According to HSE, PtNi2Co3 (P4/mmm) (on the lattice of PtNi2Al3) (remark: doubtful: the run may have ended in a false, metastable or unconverged electronic or spin state; without LO-TO splitting) has a highest Γ-point phonon frequency of 254 1/cm.

According to GGA-PBEsol, CuKSe (No. 63) has a formation energy from the elements of -0.59 eV/atom.